DFT results

Mg2C3 in C2/m; r2SCAN meta-GGA; volume 10.8 Å³ per atom
orthorhombic BaGa2B2O7 in No. 63, neutral gallium vacancy defect (Vac(Ga)), 24-atom simulation cell, with respect to the elemental phases; DFT-LDA (remark: doubtful: it includes the strain energy of another functional's geometry); defect formation energy 10.89 eV